Computed values

Within r2SCAN+rVV10, Tl5Cd2Cl12 (thallium cadmium chloride) (C2/m, #12) is found to have a band centre from the Fermi level (filled shells, Cl 3p) of -2.23 eV. Within r2SCAN, AmCu2Sr2TlO7 (Pmm2, #25) is found to have a sizes of spin moments (with spin-orbit coupling, Cu) of 0.42 μB and a sizes of spin moments (with spin-orbit coupling, Am) of 5.17 μB. Within r2SCAN + spin-orbit coupling, TiSeO3F2 (P21/c, #14) is found to have a valence spin splitting of 0.00 meV, a valence spin splitting coefficient α of 0.00 eV Å, a conduction spin splitting of 0.00 meV and a conduction spin splitting coefficient α of 0.00 eV Å. Cs4Rb3TlI8 (cesium rubidium thallium iodide) (R-3m, #166) was studied in r2SCAN+rVV10, where its nearest neighbours (Tl–I) equals 3.58 Å, its nearest neighbours (Rb–I) equals 3.64 Å and its nearest neighbours (Cs–I) equals 3.80 Å.